TiSi2 in Fddd, random substitution of silicon by boron, concentration 9% on the silicon sublattice, 6.2 per 100 sites overall; r2SCAN on PBEsol geometries; N(E_F): 0.39 states/(eV atom)
an isolated pair of neutral Al and Te atoms, lowest electronic state found, spin-unrestricted; scalar-relativistic r2SCAN; expectation value of S² at a separation of 1.1 Å: 0.75; expectation value of S² at a separation of 1.2 Å: 0.76; expectation value of S² at a separation of 1.3 Å: 0.76; expectation value of S² at a separation of 1.4 Å: 0.76; expectation value of S² at a separation of 1.5 Å: 0.76; expectation value of S² at a separation of 1.6 Å: 0.76